According to PBEsol, calcium acetylide-I [I4/mmm] has an enthalpy of formation of 0.1 eV/atom. As measured, it has a formation enthalpy of -62.7 kJ/mol (298 K).
According to PET-OMat-S (machine-learned potential), TaAl [P4/mmm] has an enthalpy of formation of -0.2 eV/atom. In experiments on TaAl (phase not stated), the formation enthalpy is -19.2 kcal/mol (298 K).
According to PET-OMat-S (machine-learned potential), Zr2TaWN2 [P4mm] has an enthalpy of formation of -0.5 eV/atom.
According to r2SCAN, TiTaRu2 [P-6m2] has an enthalpy of formation of -0.1 eV/atom.
According to PBEsol, ZrPtSi [F-43m] has an enthalpy of formation of -1.1 eV/atom.
According to PBEsol, Mo3Ag [Cmmm] has an enthalpy of formation of 0.2 eV/atom.
At the PBEsol level, WAlN2 [P3m1] shows an enthalpy of formation of -0.7 eV/atom.
According to LDA, NiPt3Al4 [Im-3m] has an enthalpy of formation of -0.9 eV/atom.
At the LDA level, Hf2NbC2N [I4mm] (remark: doubtful: it includes the strain energy of another functional's geometry) shows an enthalpy of formation of -1.3 eV/atom.
At the PBEsol level, TlBiTe2 (thallium bismuth telluride) [R-3m] shows an enthalpy of formation of -0.3 eV/atom.
According to PBEsol, HfWSi [P3m1] has an enthalpy of formation of 0.0 eV/atom.
At the r2SCAN level, TiTaCu2 [P-6m2] shows an enthalpy of formation of 0.2 eV/atom.
At the PBE level, In2AlP3 [I-4m2] shows an enthalpy of formation of -0.4 eV/atom.
At the PBEsol level, TiMoN2 [Imm2] shows an enthalpy of formation of -1.3 eV/atom.
According to r2SCAN, AgAlSi [P4/nmm] has an enthalpy of formation of 0.2 eV/atom.
According to BLYP, IrAg [P-6m2] (remark: doubtful: it includes the strain energy of another functional's geometry) has an enthalpy of formation of 0.4 eV/atom.
According to MACE-MPA-0 (machine-learned potential), WCo2Ag [P4/mmm] has an enthalpy of formation of 0.5 eV/atom.
At the r2SCAN level, TiRhAl2 [P4/mmm] shows an enthalpy of formation of -0.7 eV/atom.
At the PBE level, ZrNbC [R3m] shows an enthalpy of formation of -0.6 eV/atom.
According to PET-OMat-S (machine-learned potential), CsAu3Se2 [P-3m1] has an enthalpy of formation of -0.5 eV/atom.
At the PW91 level, Sc2InAlN4 [R3m] (remark: doubtful: it includes the strain energy of another functional's geometry) shows an enthalpy of formation of -1.3 eV/atom.
At the PET-OMat-S (machine-learned potential) level, half-Heusler ZrCoSb shows an enthalpy of formation of -0.8 eV/atom.
At the SevenNet-l3i5 (machine-learned potential) level, ZrRuN [P4/nmm] shows an enthalpy of formation of 0.0 eV/atom.
At the PET-OMat-S (machine-learned potential) level, Cu3Au-type Pt3Zn shows an enthalpy of formation of -0.3 eV/atom.
According to r2SCAN, HfZrCN [P3m1] has an enthalpy of formation of -1.4 eV/atom.
At the SevenNet-l3i5 (machine-learned potential) level, CuAlSe2 [R-3m] shows an enthalpy of formation of -0.5 eV/atom.
According to r2SCAN, TiNbB [P3m1] has an enthalpy of formation of -0.3 eV/atom.
At the PET-OMat-S (machine-learned potential) level, Ca2PbN2 [I4/mmm] shows an enthalpy of formation of -0.4 eV/atom.
According to rev-vdW-DF2, TaV2B6 [R-3m] (remark: doubtful: it includes the strain energy of another functional's geometry) has an enthalpy of formation of -0.7 eV/atom.
At the PW91 level, MoTiC2 [P-3m1] (remark: doubtful: it includes the strain energy of another functional's geometry) shows an enthalpy of formation of -0.3 eV/atom.
According to r2SCAN, NaHgF2 [R-3m] has an enthalpy of formation of -1.9 eV/atom.
According to PBEsol, HfZr2CN2 [P-3m1] has an enthalpy of formation of -1.6 eV/atom.